Calculated properties

| formula | symmetry | case | functional | work function [eV] |
|---|---|---|---|---|
| LaPt2GeSi | P4/nmm | (100) surface, 8.7 Å film | DFT (PBE) | 4.01 |